Computed values

diamond(100)-(2×1), with one H on each dimer atom, after adsorbing 2.0 O per nm², 1.01 nm² supercell by r2SCAN+rVV10 (remark: a rebuilt layer, which a real surface needn't reach; from a provisional projection) → ICOHP(O-C), mean for added O bonded to 2 C -11.52 eV, mean ICOBI per O–C bond, added O with 2 C neighbours 0.93